1. MoVSe₄ [Pmma], neutral selenium vacancy defect (Va_Se) (next to 1 Mo and 2 V), 24-atom simulation cell, with respect to the elemental phases: TM (remark: doubtful: it includes the strain energy of another functional's geometry) defect formation enthalpy ΔHf 2.68 eV
2. Zr₂TiS₆ [P-3m1], neutral sulfur vacancy defect (VS) (site 1 of 3), 36-atom simulation cell, with respect to the elemental phases: DFT-LDA (remark: doubtful: it includes the strain energy of another functional's geometry) defect formation enthalpy ΔHf 2.30 eV
3. Pt₃TeS₂Se₃ [P3m1], neutral platinum vacancy defect (VPt) (next to 3 Se and 3 Te), 36-atom simulation cell, with respect to the elemental phases: r2SCAN meta-GGA (remark: doubtful: it includes the strain energy of another functional's geometry) defect formation enthalpy ΔHf 2.51 eV
4. Y₃GeTe₂ [Immm], neutral tellurium vacancy defect (VTe), 30-atom simulation cell, with respect to the elemental phases: DFT (PBEsol) defect formation enthalpy ΔHf 3.71 eV
5. HfTiPt2Se8 [P2/m], neutral Pt vacancy (site 1 of 2), 24-atom cell, from the pure elements: vdW-DF-cx defect formation enthalpy ΔHf 3.17 eV
6. Zr3MoC2N2 [P1], neutral Zr-on-Mo antisite, 32-atom cell, from the pure elements: SCAN+rVV10 (remark: doubtful: it includes the strain energy of another functional's geometry) defect formation enthalpy ΔHf -3.14 eV
7. LaGe₃ [R-3m], neutral germanium vacancy defect (VGe) (12-fold site), germanium-rich, 48 atoms/cell: r2SCAN meta-GGA defect formation enthalpy ΔHf -0.19 eV
8. La2Ni3AgSi4 [P-4m2], neutral Ag-on-La antisite, 30-atom cell, from the pure elements: DFT-LDA (remark: doubtful: it includes the strain energy of another functional's geometry) defect formation enthalpy ΔHf 4.33 eV
9. Nb₂WMoSe₈ [P-6m2], neutral tungsten on the niobium site (WNb), 36-atom simulation cell, with respect to the elemental phases: HSE06+D3(BJ) (remark: doubtful: it includes the strain energy of another functional's geometry) defect formation enthalpy ΔHf 1.13 eV
10. TiVC [I-4m2], neutral carbon vacancy defect (Va_C) (next to 2 Ti and 4 V), 30-atom simulation cell, with respect to the elemental phases: MS1 (remark: doubtful: it includes the strain energy of another functional's geometry) defect formation enthalpy ΔHf 2.33 eV
11. YAlCO [P6₃mc], neutral carbon vacancy defect (VC), 32-atom simulation cell, with respect to the elemental phases: r2SCAN meta-GGA defect formation enthalpy ΔHf 2.90 eV
12. PdZn₃ [I4/mmm], neutral palladium vacancy defect (VPd), zinc-rich, 36 atoms/cell: r2SCAN+D3(BJ) defect formation enthalpy ΔHf 0.76 eV